{"compound": "Sc2Se2S", "space_group": "C2/m, #12", "system": "magnesium on the scandium site (Mg_Sc), site 2d at 0 0.5 0.5, in the growth that favours it most", "method": "r2SCAN with HSE06 band edges", "defect formation energy ΔH_D,q (q = +1, E_F = E_V) [eV]": 1.82, "defect formation energy ΔH_D,q (q = 0, E_F = E_V) [eV]": 1.06, "defect formation energy ΔH_D,q (q = -1, E_F = E_V) [eV]": 1.07}
{"compound": "InCdAgS3", "space_group": "Cm, #8", "system": "hole self-trapping", "method": "r2SCAN+rVV10", "remark": "no self-trapped carrier was found", "E_ST [eV]": 0.00}
{"compound": "AgYBaSe3(011) slab", "space_group": "Cmcm, #63", "system": "Ag termination above Se, from the bulk band edges", "method": "r2SCAN+rVV10", "conduction band minimum below the vacuum level [eV]": 3.78}
{"compound": "double perovskite InBa2SbO6", "system": "tin on the indium site (Sn_In)", "method": "r2SCAN with HSE06 band edges", "remark": "Its formation energy is below zero at every Fermi level, so either the crystal takes up this defect in bulk, or a competing phase that would limit it isn't listed", "charge-state transition level (+/0) referenced to the VBM [eV]": 2.61, "charge-state transition level (+/0) under the CBM [eV]": 0.01}
{"compound": "Y4Al2O9", "space_group": "P21/c", "method": "r2SCAN", "theoretical bandgap energy [eV]": 5.15}
{"compound": "Cd2SiO4(010) slab", "space_group": "Fddd, #70", "system": "2 O termination above Cd, from the bulk band edges", "method": "r2SCAN", "valence band maximum below the vacuum level [eV]": 7.62}
{"compound": "Ag2SiTe3(001) slab", "space_group": "P21/c, #14", "system": "Ag termination above Te, from the bulk band edges", "method": "r2SCAN+rVV10", "conduction band minimum below the vacuum level [eV]": 4.13}
{"compound": "RhMnGe(011) slab", "space_group": "Ima2, #46", "system": "a half-occupied layer of Mn termination above Mn and Mn and, on the other side, a half-occupied layer of Mn termination above 2 Ge", "method": "r2SCAN", "surface energy γ̄ (mean of top and bottom surfaces) [J m-2]": 1.75, "half the trace of the mean surface stress tensor (tensile positive) [N/m]": 1.8}